Calculated properties

## HF attack on the Si–N bond of Si(SiH3)2(NH2)–NHSiH3 (SiRN cluster model) in water, 3 further explicit waters, etchant at 1 mol/L, associative path
r2SCAN-D4/SMD//B3LYP-D4 results
remark: this method missed its lab check
Gibbs energy of the reactant complex relative to the separated reactants (25 °C): 2.8 kJ/mol
Gibbs energy of the first transition state relative to the separated reactants (Si-F forms, 25 °C): 13.4 kJ/mol
Gibbs energy of the first intermediate relative to the separated reactants (adduct, 25 °C): -31.9 kJ/mol
Gibbs energy of the second transition state relative to the separated reactants (2 H transfers, 25 °C): 28.6 kJ/mol
Gibbs energy of the second intermediate relative to the separated reactants (adduct, 25 °C): -1.5 kJ/mol
Gibbs energy of the product complex relative to the separated reactants (25 °C): -61.1 kJ/mol

## the aqueous cleavage of the Si-C bond of Si(OH)F2-CH3 (a cluster model of a low-k organosilicate) by NH2O⁻, 3 further explicit waters, etchant at 1 mol/L, associative path
r2SCAN-D4/SMD//B3LYP-D4 results
remark: this method missed its lab check
Gibbs energy of the reactant complex relative to the separated reactants (25 °C): -26.3 kJ/mol
Gibbs energy of the first transition state relative to the separated reactants (2 Si-O bonds form and H transfer, 25 °C): 68.1 kJ/mol
Gibbs energy of the intermediate relative to the separated reactants (adduct, 25 °C): 25.8 kJ/mol
Gibbs energy of the second transition state relative to the separated reactants (Si-C breaks and H transfer, 25 °C): 78.1 kJ/mol
Gibbs energy of the product complex relative to the separated reactants (25 °C): -124.2 kJ/mol

## the aqueous cleavage of the Si-O bond of Si(OH)2F-OSiH3 (a cluster model of SiO2) by H3PO4, 2 further explicit waters, etchant at 1 mol/L, associative path
r2SCAN-D4/SMD//B3LYP-D4 results
remark: this method missed its lab check
Gibbs energy of the reactant complex relative to the separated reactants (25 °C): 4.9 kJ/mol
Gibbs energy of the first transition state relative to the separated reactants (Si-O forms, 25 °C): 29.2 kJ/mol
Gibbs energy of the first intermediate relative to the separated reactants (adduct, 25 °C): 12.2 kJ/mol
Gibbs energy of the second transition state relative to the separated reactants (H transfer, 25 °C): 44.2 kJ/mol
Gibbs energy of the second intermediate relative to the separated reactants (adduct, 25 °C): 47.9 kJ/mol
Gibbs energy of the product complex relative to the separated reactants (25 °C): 24.8 kJ/mol

## Si–H bond cleavage in SiH(OH)2-H by F⁻ in aqueous solution, 3 further explicit waters, etchant at 1 mol/L, associative path
LC-ωPBE-D3(BJ)/SMD//B3LYP-D4 results
remark: this method missed its lab check
Gibbs energy of the reactant complex relative to the separated reactants (25 °C): 21.6 kJ/mol
Gibbs energy of the first transition state relative to the separated reactants (Si-F forms, 25 °C): 51.9 kJ/mol
Gibbs energy of the first intermediate relative to the separated reactants (adduct, 25 °C): 36.0 kJ/mol
Gibbs energy of the second transition state relative to the separated reactants (Si-H breaks, 25 °C): 85.4 kJ/mol
Gibbs energy of the second intermediate relative to the separated reactants (with the bond broken and a new group on the center, 25 °C): 60.9 kJ/mol
Gibbs energy of the product complex relative to the separated reactants (25 °C): -52.3 kJ/mol

## splitting of Ge(OH)3-OSiH3 (model cluster for the oxide of SiGe) at its Ge–O bond with HF2⁻ as the etchant in aqueous medium, 1 further explicit water, etchant at 1 mol/L, associative path
PBE0-D3(BJ)/SMD//B3LYP-D4 results
remark: this method missed its lab check; with so few waters the separated reactants lie too high, so the etchant seems too reactive
Gibbs energy of the reactant complex relative to the separated reactants (25 °C): 8.6 kJ/mol
Gibbs energy of the first transition state relative to the separated reactants (Ge-F forms, 25 °C): 21.4 kJ/mol
Gibbs energy of the intermediate relative to the separated reactants (adduct, 25 °C): 11.1 kJ/mol
Gibbs energy of the second transition state relative to the separated reactants (Ge-O breaks and H transfer, 25 °C): 27.3 kJ/mol
Gibbs energy of the product complex relative to the separated reactants (25 °C): -1.4 kJ/mol

## the aqueous cleavage of the Al-O bond of AlCl2(H2O)-OAl(OH)2(H2O) (a cluster model of Al2O3) by H3PO4, 3 further explicit waters, etchant at 1 mol/L, a path on which the metal first binds the new group
LC-ωPBE-D3(BJ)/SMD//B3LYP-D4 results
remark: this method missed its lab check; includes the metal's uptake of water; the metal may hold too few waters; forms with a further bridge, which can be much lower, were left out
Gibbs energy of the reactant complex relative to the separated reactants (25 °C): -42.3 kJ/mol
Gibbs energy of the first transition state relative to the separated reactants (Al-O forms, 25 °C): -19.0 kJ/mol
Gibbs energy of the intermediate relative to the separated reactants (with the bond whole and a new group other than water on the metal, 25 °C): -51.9 kJ/mol
Gibbs energy of the second transition state relative to the separated reactants (Al-O breaks, 25 °C): -19.1 kJ/mol
Gibbs energy of the product complex relative to the separated reactants (25 °C): -48.6 kJ/mol

## Si(CH3)(OH)2–OSiH3 + HF·H3O⁺ (aqueous Si–O cleavage, low-k OSG cluster model), 3 further explicit waters, etchant at 1 mol/L, its parts already together, associative path
PBE0-D3(BJ)/SMD//B3LYP-D4 results
remark: this method missed its lab check
Gibbs energy of the reactant complex relative to the separated reactants (25 °C): 19.2 kJ/mol

## Si(GeH3)2(OH)-GeH3 + OH⁻ + N(CH3)4⁺ reaction (aqueous, Si-Ge cleavage, SiGe cluster model), 3 further explicit waters, etchant at 1 mol/L, its parts already together, associative path
r2SCAN-D4/SMD//B3LYP-D4 results
remark: this method missed its lab check
Gibbs energy of the reactant complex relative to the separated reactants (25 °C): -23.8 kJ/mol
Gibbs energy of the first transition state relative to the separated reactants (Si-O forms, 25 °C): 32.7 kJ/mol
Gibbs energy of the first intermediate relative to the separated reactants (adduct, 25 °C): 2.0 kJ/mol
Gibbs energy of the second intermediate relative to the separated reactants (with the bond broken and a new group on the center, 25 °C): -24.6 kJ/mol
Gibbs energy of the third transition state relative to the separated reactants (H transfer, 25 °C): -21.3 kJ/mol
Gibbs energy of the product complex relative to the separated reactants (25 °C): -86.7 kJ/mol

## the aqueous cleavage of the Si-O bond of Si(OH)2F-OSiH3 (a cluster model of SiO2) by HF, 2 further explicit waters, etchant at 1 mol/L, associative path
DLPNO-CCSD(T)/CBS//B3LYP-D4 plus ωB97M-V/SMD solvation results
remark: this method missed its lab check
Gibbs energy of the reactant complex relative to the separated reactants (25 °C): 22.2 kJ/mol
Gibbs energy of the first transition state relative to the separated reactants (Si-F forms and 2 H transfers, 25 °C): 58.1 kJ/mol
Gibbs energy of the first intermediate relative to the separated reactants (adduct, 25 °C): 40.1 kJ/mol
Gibbs energy of the second transition state relative to the separated reactants (H transfer, 25 °C): 44.5 kJ/mol
Gibbs energy of the second intermediate relative to the separated reactants (adduct, 25 °C): 41.2 kJ/mol
Gibbs energy of the third transition state relative to the separated reactants (Si-O breaks, 25 °C): 40.4 kJ/mol

## the aqueous cleavage of the Ga-O bond of Ga(OH)2(H2O)-OSn(OH)3 (a cluster model of an oxide of In, Ga, Zn or Sn, such as IGZO or ITO) by H3PO4, 3 further explicit waters, etchant at 1 mol/L, a path on which the metal first binds the new group
r2SCAN-D4/SMD//B3LYP-D4 results
remark: this method missed its lab check; includes the metal's uptake of water; the metal may hold too few waters; forms with a further bridge, which can be much lower, were left out
Gibbs energy of the reactant complex relative to the separated reactants (25 °C): -99.2 kJ/mol
Gibbs energy of the product complex relative to the separated reactants (25 °C): -98.8 kJ/mol

## wet-etch step in which H3PO4 and H3O⁺ in water jointly break the Si-O bond of the SiO2 cluster model Si(OSiH3)2(OH)-OH, 3 further explicit waters, etchant at 1 mol/L, its parts already together, associative path
LC-ωPBE-D3(BJ)/SMD//B3LYP-D4 results
remark: this method missed its lab check
Gibbs energy of the reactant complex relative to the separated reactants (25 °C): 28.6 kJ/mol
Gibbs energy of the first transition state relative to the separated reactants (Si-O forms, 25 °C): 69.2 kJ/mol
Gibbs energy of the first intermediate relative to the separated reactants (adduct, 25 °C): 45.3 kJ/mol
Gibbs energy of the second intermediate relative to the separated reactants (adduct, 25 °C): 55.5 kJ/mol
Gibbs energy of the second transition state relative to the separated reactants (Si-O breaks, 25 °C): 57.5 kJ/mol
Gibbs energy of the product complex relative to the separated reactants (25 °C): 12.5 kJ/mol

## H3PO4-mediated In–O bond scission in [In(OH)3–OSi(OH)3]⁻ (In silicate cluster model) in water, 3 further explicit waters, etchant at 1 mol/L, a path on which the metal first binds the new group
ωB97M-V/C-PCM//B3LYP-D4 results
remark: this method missed its lab check; includes the metal's uptake of water; the metal may hold too few waters; forms with a further bridge, which can be much lower, were left out
Gibbs energy of the reactant complex relative to the separated reactants (25 °C): -60.9 kJ/mol
Gibbs energy of the first transition state relative to the separated reactants (In-O forms and In-O breaks, 25 °C): -56.8 kJ/mol
Gibbs energy of the second intermediate relative to the separated reactants (with the bond whole and a new group other than water on the metal, 25 °C): -73.7 kJ/mol
Gibbs energy of the product complex relative to the separated reactants (25 °C): -67.8 kJ/mol